{"formula": "Ca5Cd4O8(OH)F", "sg": "P-3m1", "xc": "HSE06+D3", "calculated minimum direct band gap [eV]": 3.66, "calculated E_g^SOC [eV]": 3.66, "D_calc [g/cm3]": 5.38, "energy relative to competing phases [meV per atom]": 22}
{"formula": "cubic Ca3Pd3B4O12", "sg": "I-43d", "xc": "r²SCAN+rVV10", "D_calc [g/cm3]": 4.01, "energy relative to competing phases [meV per atom]": 177, "E_coh per atom [eV/atom]": 5.83}
{"formula": "Hf3TiO8", "sg": "P-1", "xc": "HSE06", "calculated minimum direct band gap [eV]": 4.66, "calculated E_g^SOC [eV]": 4.59}
{"formula": "orthorhombic Ta2MgO6", "sg": "Pbcn", "case": "helium interstitial", "xc": "r2SCAN", "remark": "in a cell of 36 atoms", "single-atom helium binding energy in the host [eV]": -1.40, "volume change on inserting one He atom [Å³]": 4.9}
{"formula": "olivine FeLiPO4", "xc": "r²SCAN+U", "modulus of elasticity in shear [GPa]": 51, "Young's modulus [GPa]": 131}
{"formula": "orthorhombic InLaSrSeS3", "sg": "Pmc2_1", "xc": "the study of doping limits (r²SCAN+rVV10, against HSE06's band edges)", "n-type Fermi-level pinning position below the conduction band edge [eV]": 0.70, "p-type pinning level E_pin − E_VBM [eV]": 1.12, "minimum of the electron and hole doping limits [eV]": 0.70}
{"formula": "K2B3C13", "sg": "P6/mmm", "case": "(0001) surface", "xc": "r2SCAN", "H2 adsorption energy ΔE_ads in the molecular state from r2SCAN [eV]": -0.15}
{"formula": "orthorhombic Ga2ZrGe", "sg": "Cmcm", "case": "(010)-oriented surface, slab: large", "xc": "the study of adsorption in BEEF-vdW (on RPBE's structures)", "BEEF-vdW error estimate for E_ads(H) [eV]": 0.07, "BEEF-vdW uncertainty in the adsorption energy of OH [eV]": 0.14, "BEEF-vdW ensemble spread of the difference between the H* and OH* binding energies [eV]": 0.12}